Calculated properties

Crystal, Space group, Case, Functional, Remark, Result
Nb4CrN5, I4/m, "(001)-oriented surface, 4.3 Å film", PBEsol+DMFT, -, largest long-lived d-shell local moment in the paramagnetic state 4.121 μB; maximum short-time (τ = 0) d-shell moment 4.236 μB
TaNb2VN4, P3m1, -, PBEsol+DMFT, -, largest long-lived d-shell local moment in the paramagnetic state 0.071 μB; maximum short-time (τ = 0) d-shell moment 1.688 μB
TaFe2Pb3O9, P-3m1, "neutral O vacancy (V_O) (next to 2 Fe), 30-atom cell", PBEsol+DMFT, -, largest long-lived d-shell local moment in the paramagnetic state 4.654 μB; maximum short-time (τ = 0) d-shell moment 4.686 μB
HfNbO4, P-42_1m, "neutral O vacancy (V_O) (next to 2 Hf and 1 Nb), 24-atom cell", PBEsol+DMFT, -, largest long-lived d-shell local moment in the paramagnetic state 0.627 μB; maximum short-time (τ = 0) d-shell moment 1.557 μB
Ir5Ni, Pm, -, PBEsol+DMFT, -, largest long-lived d-shell local moment in the paramagnetic state 0.169 μB; maximum short-time (τ = 0) d-shell moment 1.067 μB; quasiparticle mass renormalisation 1.139
LaNb2O6, C2/m, "(110) surface, 11.0 Å film", PBEsol+DMFT, -, largest long-lived d-shell local moment in the paramagnetic state 0.135 μB; maximum short-time (τ = 0) d-shell moment 1.408 μB; quasiparticle mass renormalisation 1.057
InS (indium(II) sulfide), Pnnm, "substitutional Fe impurity at the S site (Fe_S), 1 in 16", PBEsol+DMFT, -, largest long-lived d-shell local moment in the paramagnetic state 2.781 μB; maximum short-time (τ = 0) d-shell moment 2.920 μB
Mn4AuC2As, P-6m2, "substitutional Fe impurity at the Mn site (Fe_Mn) (site 1 of 2), 1 in 16", PBEsol+DMFT, -, largest long-lived d-shell local moment in the paramagnetic state 2.528 μB; maximum short-time (τ = 0) d-shell moment 2.951 μB
ordered MoVS3.5Se0.5, P3m1, -, PBEsol+DMFT, -, largest long-lived d-shell local moment in the paramagnetic state 0.554 μB; maximum short-time (τ = 0) d-shell moment 1.855 μB
Cr4AlGeC2, P-6m2, -, PBEsol+DMFT, -, largest long-lived d-shell local moment in the paramagnetic state 0.421 μB; maximum short-time (τ = 0) d-shell moment 1.953 μB; quasiparticle mass renormalisation 1.395
TaMnPd6, P4/mmm, -, PBEsol+DMFT, -, largest long-lived d-shell local moment in the paramagnetic state 4.159 μB; maximum short-time (τ = 0) d-shell moment 4.229 μB
Mn2SnS6, C2/m, "sheet, 1 layer", PBEsol+DMFT, -, largest long-lived d-shell local moment in the paramagnetic state 3.218 μB; maximum short-time (τ = 0) d-shell moment 3.443 μB
double perovskite Ba2MoNiO6, Fm-3m, "neutral Li interstitial (Li_i), 40-atom cell", PBEsol+DMFT, not the ground state, largest long-lived d-shell local moment in the paramagnetic state 1.868 μB; maximum short-time (τ = 0) d-shell moment 1.914 μB
Fe11Si, Cmmm, "(010)-oriented surface, 5.9 Å film", PBEsol+DMFT, -, largest long-lived d-shell local moment in the paramagnetic state 2.152 μB; maximum short-time (τ = 0) d-shell moment 2.544 μB
Mn11Si5, Pm-3m, "neutral Mn antisite on the Si site (Mn_Si) (site 3 of 3), 32-atom cell", PBEsol+DMFT, -, largest long-lived d-shell local moment in the paramagnetic state 2.268 μB; maximum short-time (τ = 0) d-shell moment 2.731 μB
MnAl, Pmma, -, PBEsol+DMFT, -, largest long-lived d-shell local moment in the paramagnetic state 2.247 μB; maximum short-time (τ = 0) d-shell moment 2.755 μB